Simulation summary

Compound; Space group; Functional; Theoretical energy band gap [eV]
La3Pd3Se4; I-43d; r²SCAN; 0.0